Calculated properties

A 2D slab of elemental silicon (Si) was studied in DFT-PBEsol, where its mean nearest-neighbor separation equals 2.243 Å, its out-of-plane distance between the outermost atoms equals 0.000 Å and its average distance between Si and its 3 nearest neighbours equals 2.243 Å. Within DFT (LDA), the neutral Nb vacancy (site 2 of 2) in MoWNb2S8 in Pmm2 (periodic cell with 24 atoms) is found to have a N(E) within ~0.4 eV of EF of 0.284 states/eV per atom. A Bi dopant on a Pb site in lead zirconate titanate 50/50 (Pb2ZrTiO6) in Pmm2 (with 25% bismuth) was studied in DFT-PBE, where its cell parameter a equals 4.056 Å, its unit-cell edge length b equals 8.218 Å, its c-axis length equals 4.210 Å, its mean distance between the dopant and its 8 nearest neighbours equals 2.674 Å and its ΔV_atom/V_atom equals -2.142 %. Within DFT-PBE, a neutral O interstitial in MnO in R-3m (under +4.5% of biaxial strain in the (0001) plane, 32-atom cell) is found to have a total magnetization of the cell of 0.000 μB and a largest local spin magnetic moment μ_spin of 3.945 μB. Hg substituting for Ga in a sheet of GaAlO3 (1 in 7) was studied in DFT-HSE06 (remark: doubtful), where its conduction band minimum below the vacuum level equals 8.75 eV. Within HSE06@PBE, an AlInO3(010) slab in Cc (6.1-Å-thick slab) is found to have a conduction band minimum below the vacuum level of 4.09 eV. Within PET-MAD-S 1.6 (machine-learned potential), AlInGa2SbAs3 in Pm is found to have an E_f of -0.39 eV atom⁻¹. Within DFT-PBE, a (0001)-oriented surface of ruthenium metal (Ru) (8.5-Å-thick slab) (remark: doubtful: it includes the strain energy of another functional's geometry) is found to have a surface energy γ of 2.64 J m⁻². The (11-20) surface of Al5P3Sb2 in R3m (6.1 Å film) was studied in DFT-PBE (remark: doubtful: the gap is so narrow that the bands may be crossed or inverted), where its computed minimum direct band gap equals 0.088 eV. Within PET-MAD-S 1.6 (machine-learned potential), a Mo3TiN2(010) slab in Imm2 (8.4-Å-thick slab) is found to have a surface energy γ of 1.98 J m⁻². Within DFT-HSE06, a B2 rubidium iodide(110) slab (9.2-Å-thick slab) is found to have a computed energy band gap of 4.10 eV. Measurements on bulk RbI (rocksalt, Fm-3m) find a band gap of 6.1 eV. SnGe3 in C2/m was studied in DFT-PBEsol, where its N(E) within ~0.2 eV of EF equals 0.088 states/eV per atom.